Compound	Case	Method	Remark	Thermodynamically stable charge state with E_F at the 4H-SiC valence band maximum [e]	Stable charge state at the CBM of 4H-SiC [e]
Sb on Si's site near the interface of nitrided SiO2 on the polar faces of 4H-SiC	3.1 Å deep on the 4H-SiC side of interface 1, nitrided SiO2/Si-face 4H-SiC(0001)	r2SCAN	one site in one model; shallow levels aren't counted	1	0.00